Relaxed structures from a DFT study of interstitial H near the interface of amorphous Al2O3 on amorphous Si3N4

They can include metastable forms and reference structures, such as a clean host or a free molecule. Learned potentials proposed many of the starting structures, and made any amorphous part.

A periodic cell (Al52HN72O78Si54, charge +1), relaxed in r2SCAN:
257
Lattice="11 0 0 0 11 0 0 0 22.616" pbc="T T T"
Si 0.875 6.191 0.15
Si 5.835 1.142 0.154
N 6.568 2.681 0.202
O 0.116 4.725 0.228
N 4.521 4.854 0.254
N 10.767 1.916 0.416
N 0.125 10.227 0.442
O 0.013 7.517 0.533
Si 5.99 4.21 0.736
Si 10.132 8.882 0.705
Al 2.006 9.874 0.736
N 2.306 3.208 0.772
Al 8.897 2.373 0.954
O 8.612 0.582 1.086
Si 3.179 1.728 1.075
N 2.196 6.022 1.183
N 1.995 0.587 1.344
Si 3.152 4.611 1.268
N 6.798 9.244 1.325
Si 3.304 7.305 1.395
Si 0.331 0.64 1.515
N 8.786 6.028 1.65
N 6.135 0.697 1.894
N 2.474 8.664 2.016
Si 7.568 10.671 1.984
N 9.441 9.025 2.238
H 6.387 1.621 2.257
N 6.432 4.647 2.325
N 4.702 7.002 2.373
N 4.06 1.883 2.546
Si 5.862 8.352 2.49
Si 8.15 4.734 2.65
Si 8.696 7.469 2.621
N 8.833 3.148 2.674
N 3.682 4.489 2.959
N 10.953 0.305 3.148
Si 4.757 0.355 3.145
N 4.821 9.577 3.105
Si 5.101 5.458 3.156
N 7.114 7.496 3.303
Si 3.178 9.246 3.459
Si 9.714 10.134 3.599
N 8.11 10.802 3.637
Si 3.382 2.955 3.719
N 2.922 10.954 3.899
N 1.703 2.505 3.967
N 9.552 7.227 4.023
Si 1.365 0.838 4.057
N 0.382 4.922 4.11
Si 8.872 3.111 4.437
N 8.431 4.989 4.423
N 5.616 0.73 4.553
Si 10.177 5.823 4.681
Si 7.223 6.448 4.688
N 5.693 5.654 4.773
Si 7.225 0.447 4.981
Si 0.721 3.57 4.976
N 2.749 8.786 5.104
N 10.06 9.504 5.159
N 7.68 2.21 5.279
N 4.038 2.808 5.345
N 10.245 2.795 5.487
Si 9.355 7.973 5.578
Si 2.761 10.479 5.615
N 1.203 0.22 5.667
Si 4.913 1.417 5.916
N 7.645 7.492 5.96
N 10.259 6.672 6.21
N 7.217 10.319 6.335
Si 5.203 5.54 6.414
Si 10.9 10.422 6.356
N 1.502 3.726 6.514
Si 2.946 7.818 6.475
N 3.846 0.29 6.625
Si 3.175 3.453 6.696
N 4.638 7.254 6.696
Si 7.196 2.929 6.806
N 9.752 0.512 7.03
N 3.79 4.969 7.051
Si 7.194 8.671 7.075
N 6.071 1.663 7.188
Si 10.049 2.174 7.173
N 1.842 6.727 7.236
N 6.294 4.403 7.252
Si 8.377 10.699 7.54
Si 0.163 6.496 7.58
N 0.455 9.429 7.624
N 8.795 9 7.663
N 8.639 2.899 7.815
N 3.188 8.989 7.811
N 3.509 2.533 8.122
Si 0.882 3.922 8.146
Si 3.542 0.841 8.226
Si 4.564 8.009 8.225
Si 2.936 5.84 8.255
N 0.265 2.374 8.473
N 10.695 5.065 8.482
N 6.191 8.433 8.548
Si 10.166 8.862 8.621
Si 1.835 9.652 8.631
N 2.061 0.321 8.817
Si 6.282 1.134 8.833
N 7.631 0.061 9.044
Si 6.055 4.088 9.039
N 10.675 7.366 8.97
N 2.156 4.595 9.077
N 4.786 0.496 9.377
N 3.826 6.897 9.38
Si 8.313 3.271 9.48
N 6.723 2.573 9.578
Si 3.277 3.43 9.599
N 7.524 4.842 9.576
Si 1.196 1.532 9.685
N 4.678 4.32 10.003
Si 10.594 6.038 9.963
N 9.926 9.797 9.975
Si 6.201 8.452 10.29
N 1.616 9.148 10.264
Si 8.397 10.344 10.437
N 2.351 2.445 10.63
Al 3.079 8.124 10.702
N 9.371 3.095 10.82
O 6.302 6.763 10.846
N 4.709 9.117 10.841
Si 7.677 5.764 10.905
O 9.232 6.199 10.943
Si 4.596 10.861 10.947
N 0.286 0.837 10.98
Si 0.312 10.045 10.961
Al 4.583 5.81 11.057
O 0.741 5.934 11.068
N 7.484 9.063 11.199
Si 9.855 1.617 11.565
N 8.662 0.456 11.668
O 3.266 0.106 11.943
O 3.448 6.914 11.952
N 5.687 0.455 12.123
Al 2.654 1.764 12.317
Al 9.234 4.031 12.424
O 7.667 4.994 12.44
O 10.998 9.583 12.433
O 4.974 5.164 12.799
Al 0.948 5.818 12.771
Al 7.362 0.325 12.889
Al 7.297 8.478 12.979
O 3.988 2.779 13.075
O 9.835 2.349 13.188
O 1.987 4.453 13.349
O 10.563 4.742 13.269
Al 5.359 1.784 13.428
Al 4.726 10.27 13.395
Al 4.294 7.288 13.488
O 6.154 7.257 13.481
O 1.433 1.715 13.712
O 1.163 7.208 13.715
Al 9.935 9.733 13.718
Al 6.489 5.503 13.815
O 8.875 8.277 13.803
O 7.094 1.803 13.92
Al 0.62 3.375 13.909
Al 3.681 4.411 13.929
O 3.919 8.892 13.939
O 6.613 9.867 13.896
O 8.744 10.921 14.249
O 4.493 0.619 14.492
Al 8.806 1.726 14.836
O 3.817 6.175 14.774
O 0.269 9.871 14.903
Al 0.996 0.545 15.047
Al 0.886 8.21 15.023
O 7.863 5.977 15.08
O 5.956 4.287 15.155
Al 8.818 7.427 15.397
O 8.75 3.435 15.495
Al 7.461 10.271 15.557
O 10.501 1.269 15.711
O 0.548 3.587 15.688
O 3.389 3.68 15.651
O 10.529 7.396 15.957
O 2.332 0.14 16.109
Al 4.248 0.274 16.205
Al 7.467 4.578 16.18
Al 3.106 6.773 16.235
O 2.194 8.286 16.206
O 8.103 8.777 16.333
O 8.161 0.874 16.428
Al 4.947 3.469 16.5
O 6.024 10.692 16.463
O 1.765 5.687 16.608
Al 10.067 3.583 16.655
Al 1.977 3.931 16.681
O 4.875 1.771 16.91
Al 0.175 6.298 17.183
Al 6.618 1.32 17.296
Al 2.32 9.727 17.267
Al 9.905 0.809 17.351
O 6.82 3.201 17.362
O 9.783 5.197 17.366
O 6.814 5.682 17.562
O 4.167 6.832 17.635
O 3.968 10.123 17.6
O 9.592 2.489 17.969
O 4.544 4.176 18.09
O 9.54 10.198 18.078
Al 5.858 6.98 18.215
Al 8.197 8.957 18.215
O 1.505 3.416 18.307
O 6.365 8.617 18.309
O 0.477 0.798 18.358
O 1.331 9.266 18.608
Al 5.418 10.113 18.614
Al 6.308 4.342 18.746
O 6.714 0.395 18.846
O 0.793 6.44 18.814
O 8.959 7.453 18.826
Al 9.195 5.762 19.346
Al 3.667 6.205 19.263
Al 10.97 10.281 19.282
Al 1.475 1.909 19.405
Al 9.212 3.149 19.527
Al 4.011 3.366 19.638
O 7.915 4.465 19.608
O 3.266 1.783 19.698
O 10.346 4.461 19.781
O 5.38 6.139 19.819
Al 1.099 4.81 19.917
Al 1.272 7.821 19.862
O 2.942 4.791 19.977
O 3.089 7.705 19.972
O 7.978 9.445 20.128
O 5.695 3.415 20.185
O 4.53 10.162 20.159
Al 7.908 0.297 20.283
O 8.121 2.086 20.378
O 10.856 8.781 20.418
O 9.786 0.256 20.459
Al 9.208 8.166 20.601
O 1.401 0.523 20.7
Al 3.314 0.326 20.937
O 1.05 3.133 20.911
O 9.1 6.436 21.074
Al 7.217 3.41 21.213
O 1.136 6.319 21.162
Al 4.096 8.692 21.15
O 5.91 8.079 21.445
Al 10.938 0.506 21.697
O 6.745 0.081 21.786
Al 5.327 6.332 21.815
O 2.848 9.742 21.857
Al 7.061 9.243 22.11
O 6.844 5.257 22.194
O 8.787 3.72 22.296
O 8.857 8.746 22.294
N 4.187 1.138 22.417
Al 8.728 5.48 22.51
O 3.912 7.448 22.476
Si 0.811 3.249 22.56

A periodic cell (Al52HN72O78Si54, charge -1), relaxed in r2SCAN:
257
Lattice="11 0 0 0 11 0 0 0 22.616" pbc="T T T"
O 3.88 7.618 0.108
Si 5.828 1.044 0.157
N 6.386 2.677 0.162
O 0.158 4.671 0.222
Si 0.818 6.19 0.172
N 10.883 1.952 0.365
N 0.054 10.241 0.435
N 4.526 5.035 0.456
O 10.927 7.529 0.507
Si 10.025 8.908 0.706
Al 1.956 9.826 0.733
N 2.405 3.186 0.76
Si 5.946 4.207 0.771
Al 9.21 2.644 0.985
N 6.474 8.057 1.049
Si 3.223 1.657 1.053
O 8.662 0.985 1.165
N 1.998 0.551 1.314
Si 3.142 4.622 1.347
N 2.108 6 1.25
Si 0.344 0.639 1.491
N 6.12 0.205 1.649
Si 3.167 7.292 1.568
N 8.751 6.053 1.673
N 2.322 8.665 2.108
N 9.303 9.047 2.219
Si 7.535 0.872 2.322
N 6.428 4.636 2.384
N 4.121 1.749 2.53
Si 8.539 7.507 2.606
Si 5.724 8.113 2.551
N 9.044 3.317 2.726
Si 8.149 4.785 2.687
N 4.458 6.896 2.671
H 7.022 2.128 2.835
Si 4.957 0.243 2.992
N 3.648 4.363 3.029
N 10.933 0.292 3.111
N 4.785 9.483 3.076
Si 5.046 5.345 3.256
N 7.035 7.474 3.466
Si 3.134 9.256 3.484
Si 9.641 10.167 3.542
N 8.181 0.044 3.702
Si 3.392 2.81 3.709
N 2.829 10.915 3.92
N 1.688 2.456 3.955
N 9.521 7.242 3.966
Si 1.319 0.795 4.052
N 0.41 4.931 4.136
N 5.642 0.635 4.527
Si 8.895 3.181 4.481
N 8.435 5.02 4.479
Si 10.197 5.86 4.635
Si 7.206 6.395 4.781
N 5.707 5.542 4.852
Si 0.738 3.555 4.967
Si 7.246 0.487 5.059
N 2.725 8.778 5.144
N 9.991 9.527 5.13
N 7.662 2.282 5.304
N 4.039 2.724 5.345
N 10.251 2.809 5.519
Si 9.35 7.968 5.512
Si 2.7 10.476 5.607
N 1.147 0.237 5.692
Si 4.907 1.328 5.878
N 7.676 7.435 6.045
N 10.308 6.721 6.158
Si 10.852 10.412 6.343
N 7.223 10.297 6.359
N 1.52 3.684 6.508
Si 5.191 5.502 6.461
Si 2.951 7.807 6.489
N 3.822 0.243 6.624
Si 3.187 3.4 6.686
N 4.632 7.217 6.72
Si 7.168 2.927 6.831
N 9.727 0.508 7.048
N 3.774 4.924 7.059
Si 7.214 8.649 7.102
N 6.064 1.617 7.173
Si 10.034 2.168 7.183
N 1.851 6.705 7.238
N 6.269 4.377 7.314
Si 0.168 6.497 7.546
N 0.442 9.424 7.614
Si 8.368 10.687 7.574
N 8.78 9.007 7.726
N 8.619 2.876 7.84
N 3.189 8.955 7.849
N 3.51 2.503 8.131
Si 0.881 3.907 8.123
Si 3.535 0.81 8.219
Si 4.562 7.98 8.241
Si 2.929 5.809 8.253
N 10.691 5.059 8.436
N 0.254 2.368 8.479
N 6.187 8.411 8.559
Si 10.171 8.85 8.626
Si 1.825 9.636 8.624
N 2.05 0.305 8.814
Si 6.266 1.102 8.829
N 10.691 7.352 8.949
N 7.621 0.052 9.071
Si 6.036 4.055 9.073
N 2.14 4.572 9.079
N 4.776 0.456 9.371
N 3.826 6.858 9.391
Si 8.291 3.231 9.498
N 6.696 2.536 9.589
Si 3.261 3.407 9.598
N 7.51 4.798 9.599
Si 1.188 1.519 9.679
Si 10.587 6.022 9.931
N 4.658 4.291 10.024
N 9.934 9.768 9.992
Si 6.201 8.429 10.293
N 1.613 9.132 10.26
Si 8.4 10.314 10.442
N 2.338 2.428 10.63
Al 3.075 8.108 10.695
N 9.356 3.062 10.83
O 6.301 6.74 10.841
N 4.71 9.089 10.845
Si 7.681 5.748 10.899
O 9.221 6.218 10.899
Si 4.593 10.834 10.946
N 0.282 0.82 10.971
Al 4.566 5.799 11.045
O 0.721 5.907 11.05
Si 0.32 10.033 10.963
N 7.488 9.033 11.194
Si 9.857 1.587 11.568
N 8.671 0.419 11.676
O 3.258 0.092 11.915
O 3.43 6.901 11.949
N 5.69 0.432 12.115
Al 2.67 1.746 12.309
Al 9.233 3.98 12.446
O 7.683 4.968 12.421
O 0.028 9.587 12.442
O 4.978 5.175 12.78
Al 0.951 5.801 12.753
Al 7.366 0.307 12.887
O 4.008 2.773 13.042
Al 7.321 8.455 12.971
O 9.841 2.31 13.183
O 2.007 4.446 13.322
O 10.58 4.704 13.25
Al 5.364 1.77 13.423
Al 4.767 10.242 13.404
O 6.172 7.241 13.471
Al 4.31 7.26 13.473
O 1.453 1.696 13.701
O 1.138 7.197 13.695
Al 9.951 9.721 13.717
Al 6.512 5.483 13.79
O 8.905 8.258 13.772
O 7.103 1.782 13.908
Al 0.658 3.361 13.905
Al 3.701 4.403 13.918
O 3.942 8.867 13.92
O 6.634 9.845 13.874
O 8.757 10.905 14.25
O 4.471 0.607 14.46
Al 8.829 1.697 14.845
O 3.814 6.165 14.76
O 0.281 9.862 14.897
O 7.924 5.929 14.984
Al 0.885 8.195 15.017
Al 1.02 0.529 15.051
O 5.981 4.25 15.079
Al 8.842 7.386 15.364
O 8.793 3.402 15.469
Al 7.495 10.262 15.549
O 3.414 3.669 15.611
O 10.525 1.26 15.7
O 0.596 3.557 15.671
O 10.54 7.38 15.947
O 2.356 0.12 16.107
Al 7.502 4.542 16.125
Al 4.275 0.264 16.189
Al 3.099 6.773 16.223
O 2.194 8.291 16.184
O 8.131 8.75 16.278
O 8.192 0.863 16.441
O 6.05 10.739 16.363
Al 4.985 3.462 16.475
Al 10.113 3.552 16.645
O 1.761 5.688 16.587
Al 2.022 3.939 16.671
O 4.868 1.767 16.886
Al 0.172 6.283 17.192
Al 9.937 0.797 17.347
Al 6.614 1.321 17.286
O 6.807 3.214 17.32
O 9.82 5.158 17.315
Al 2.364 9.708 17.275
O 6.857 5.695 17.368
O 4.162 6.892 17.586
O 4.024 10.098 17.565
O 9.612 2.475 17.969
O 4.505 4.176 18.016
Al 5.904 7.004 18.018
O 9.634 10.151 17.984
O 6.392 8.644 18.194
Al 8.248 8.939 18.168
O 0.514 0.788 18.33
O 1.503 3.421 18.276
O 1.399 9.258 18.638
Al 6.28 4.491 18.737
Al 5.417 10.075 18.673
O 6.673 0.403 18.836
O 0.784 6.438 18.821
O 8.987 7.417 18.784
Al 3.833 6.2 19.283
Al 10.996 10.264 19.257
Al 1.489 1.921 19.375
Al 9.193 5.772 19.408
Al 9.176 3.163 19.51
O 5.576 6.073 19.498
Al 4.018 3.362 19.576
O 7.918 4.486 19.565
O 3.268 1.776 19.656
O 10.351 4.458 19.794
Al 1.13 4.834 19.899
O 2.983 4.812 19.933
Al 1.293 7.799 19.889
O 8.049 9.467 19.94
O 3.112 7.626 20.012
O 5.691 3.429 20.117
O 4.441 10.147 20.142
Al 7.897 0.267 20.278
O 9.793 0.269 20.411
O 8.106 2.087 20.388
O 10.848 8.772 20.395
Al 9.168 8.215 20.579
O 1.386 0.551 20.68
Al 3.267 0.3 20.917
O 1.138 3.168 20.871
O 9.052 6.487 21.098
Al 7.138 3.374 21.223
O 1.125 6.32 21.188
Al 4.034 8.656 21.17
O 5.783 8.14 21.261
Al 10.927 0.512 21.671
O 2.713 9.69 21.802
O 6.778 10.99 21.768
O 8.735 3.794 22.313
O 6.79 5.302 22.272
O 8.76 8.853 22.256
Al 6.894 9.168 22.295
N 4.172 1.046 22.38
Si 0.942 3.255 22.513
Al 8.578 5.561 22.528
Al 5.524 6.774 22.579

A periodic cell (Al52HN72O78Si54, charge -1), relaxed in r2SCAN:
257
Lattice="11 0 0 0 11 0 0 0 22.616" pbc="T T T"
Si 5.872 1.058 0.237
N 6.603 2.636 0.233
O 0.102 4.736 0.24
Si 0.843 6.218 0.203
N 4.519 4.834 0.283
N 10.73 1.915 0.423
N 0.106 10.221 0.456
O 10.956 7.533 0.599
Si 10.066 8.921 0.735
Al 1.98 9.857 0.73
N 2.292 3.207 0.786
Si 5.981 4.152 0.773
Al 8.747 2.279 0.987
O 8.59 0.479 1.082
Si 3.199 1.718 1.058
N 2.193 6.034 1.194
N 6.783 8.956 1.16
N 1.994 0.588 1.264
Si 3.136 4.61 1.294
Si 0.338 0.652 1.506
Si 3.295 7.325 1.479
N 8.775 6.014 1.624
N 6.133 0.464 1.795
N 2.38 8.657 2.037
Si 7.533 10.466 2.059
N 6.412 4.639 2.343
N 9.274 9.121 2.252
N 4.07 1.844 2.539
N 4.664 7.015 2.466
Si 5.904 8.431 2.546
Si 8.13 4.745 2.64
Si 8.625 7.465 2.583
N 8.819 3.166 2.67
Si 4.952 0.366 3.015
N 3.679 4.469 2.976
N 0.005 0.312 3.134
N 4.707 9.597 3.054
Si 5.087 5.474 3.173
N 7.083 7.352 3.306
H 6.903 9.602 3.267
Si 3.102 9.316 3.446
Si 9.713 10.256 3.622
N 8.302 0.157 3.68
Si 3.395 2.918 3.708
N 9.628 7.254 3.919
N 2.8 10.967 3.924
N 1.701 2.519 3.973
Si 1.335 0.864 4.093
N 0.393 4.923 4.091
Si 8.85 3.112 4.421
N 8.448 5.013 4.417
N 5.644 0.706 4.538
Si 10.178 5.832 4.617
Si 7.205 6.405 4.71
N 5.688 5.602 4.811
Si 7.272 0.528 4.962
Si 0.714 3.575 4.965
N 2.698 8.814 5.123
N 10.059 9.528 5.159
N 7.637 2.299 5.313
N 4.036 2.782 5.348
N 10.23 2.804 5.483
Si 9.389 7.972 5.463
Si 2.701 10.512 5.603
N 1.155 0.294 5.734
Si 4.914 1.377 5.886
N 7.68 7.51 5.93
N 10.269 6.69 6.155
N 7.221 10.345 6.326
Si 5.174 5.538 6.428
Si 10.869 10.446 6.377
N 1.491 3.728 6.511
Si 2.923 7.844 6.473
N 3.824 0.282 6.622
Si 3.165 3.439 6.684
N 4.608 7.25 6.696
Si 7.16 2.96 6.828
Si 7.215 8.693 7.041
N 9.721 0.531 7.059
N 3.762 4.961 7.053
N 6.043 1.674 7.199
Si 10.023 2.192 7.167
N 1.825 6.742 7.24
N 6.267 4.427 7.297
Si 0.138 6.512 7.547
N 0.434 9.448 7.641
Si 8.344 10.72 7.559
N 8.752 9.038 7.732
N 8.617 2.915 7.832
N 3.176 8.987 7.84
N 3.479 2.538 8.13
Si 0.869 3.932 8.133
Si 3.527 0.845 8.215
Si 2.914 5.846 8.246
Si 4.554 8.009 8.217
N 0.245 2.39 8.48
N 10.679 5.078 8.458
N 6.182 8.434 8.531
Si 10.144 8.878 8.628
Si 1.82 9.661 8.636
N 2.051 0.329 8.831
Si 6.26 1.149 8.836
N 10.648 7.372 8.949
N 7.611 0.09 9.071
Si 6.034 4.098 9.061
N 2.132 4.609 9.082
N 4.767 0.505 9.379
N 3.821 6.892 9.382
Si 8.292 3.27 9.491
N 6.698 2.583 9.596
Si 3.252 3.441 9.598
N 7.509 4.842 9.598
Si 1.181 1.546 9.68
Si 10.578 6.048 9.942
N 4.655 4.321 10.021
N 9.923 9.795 10.001
Si 6.197 8.462 10.269
N 1.606 9.153 10.273
Si 8.389 10.35 10.439
N 2.331 2.46 10.638
Al 3.075 8.134 10.687
N 9.351 3.093 10.834
O 6.291 6.773 10.849
N 4.707 9.125 10.841
Si 7.668 5.777 10.911
O 9.221 6.217 10.937
Si 4.588 10.869 10.942
N 0.277 0.848 10.983
Al 4.563 5.827 11.043
Si 0.309 10.057 10.97
O 0.716 5.943 11.06
N 7.476 9.064 11.191
Si 9.848 1.618 11.573
N 8.662 0.449 11.685
O 3.26 0.114 11.943
O 3.431 6.928 11.948
N 5.681 0.466 12.12
Al 2.648 1.772 12.316
Al 9.224 4.028 12.433
O 7.664 5.003 12.445
O 0.018 9.616 12.454
O 4.963 5.192 12.799
Al 0.938 5.825 12.762
Al 7.353 0.333 12.893
Al 7.298 8.483 12.969
O 3.985 2.792 13.071
O 9.83 2.35 13.198
O 1.983 4.464 13.348
O 10.56 4.742 13.267
Al 5.35 1.791 13.43
Al 4.725 10.274 13.387
Al 4.297 7.285 13.478
O 6.159 7.264 13.486
O 1.432 1.719 13.719
O 1.134 7.215 13.712
Al 9.933 9.744 13.723
Al 6.489 5.509 13.817
O 8.879 8.283 13.797
O 7.087 1.808 13.926
Al 0.621 3.382 13.917
Al 3.68 4.422 13.935
O 3.927 8.891 13.931
O 6.617 9.872 13.881
O 8.742 10.93 14.261
O 4.468 0.625 14.476
O 3.801 6.185 14.768
Al 8.806 1.728 14.857
O 0.26 9.875 14.916
Al 0.871 8.212 15.031
Al 0.994 0.548 15.061
O 5.95 4.289 15.139
O 7.875 5.971 15.063
Al 8.819 7.425 15.395
O 8.753 3.433 15.51
Al 7.472 10.278 15.555
O 10.501 1.273 15.722
O 0.553 3.586 15.69
O 3.39 3.691 15.65
O 10.527 7.396 15.968
O 2.337 0.136 16.11
Al 4.256 0.274 16.195
Al 7.46 4.574 16.18
Al 3.091 6.777 16.232
O 2.187 8.294 16.201
O 8.11 8.782 16.32
O 8.167 0.883 16.447
O 6.027 10.728 16.401
Al 4.948 3.473 16.52
O 1.753 5.691 16.605
Al 10.077 3.581 16.672
Al 1.982 3.934 16.695
O 4.853 1.771 16.913
Al 0.172 6.304 17.212
Al 6.603 1.324 17.299
Al 2.338 9.727 17.275
Al 9.91 0.809 17.373
O 6.776 3.218 17.359
O 9.791 5.196 17.359
O 6.811 5.691 17.505
O 4.159 6.843 17.613
O 3.995 10.11 17.578
O 9.596 2.494 17.987
O 4.489 4.175 18.096
O 9.572 10.183 18.066
Al 5.861 6.988 18.166
Al 8.212 8.957 18.217
O 0.487 0.798 18.348
O 1.498 3.403 18.303
O 6.366 8.624 18.263
O 1.381 9.271 18.633
Al 5.406 10.093 18.65
O 6.697 0.372 18.828
Al 6.264 4.418 18.786
O 0.819 6.439 18.831
O 8.982 7.442 18.801
Al 3.709 6.15 19.245
Al 0.005 10.293 19.307
Al 1.456 1.912 19.425
Al 9.174 5.762 19.36
Al 9.197 3.158 19.549
O 7.905 4.471 19.583
O 3.241 1.765 19.705
Al 3.997 3.342 19.666
O 5.444 6.046 19.694
O 10.342 4.476 19.779
Al 1.304 7.813 19.89
Al 1.09 4.831 19.974
O 2.935 4.78 20.005
O 3.122 7.638 19.991
O 7.982 9.42 20.079
O 5.683 3.398 20.183
O 4.496 10.143 20.162
Al 7.889 0.283 20.296
O 8.089 2.073 20.341
O 9.769 0.249 20.447
O 10.876 8.775 20.401
Al 9.233 8.166 20.596
O 1.355 0.506 20.694
O 1.032 3.14 20.927
Al 3.306 0.317 20.972
O 9.078 6.438 21.072
Al 7.192 3.37 21.229
O 1.112 6.35 21.204
Al 4.09 8.659 21.163
O 5.866 8.015 21.283
O 6.738 0.035 21.736
Al 10.89 0.505 21.721
O 2.811 9.705 21.837
Al 5.333 6.351 21.963
Al 7.02 9.181 22.029
O 6.827 5.234 22.213
O 8.873 8.786 22.243
O 8.778 3.69 22.25
N 4.215 1.161 22.396
Al 8.711 5.446 22.5
Si 0.783 3.245 22.591
O 3.962 7.485 22.567
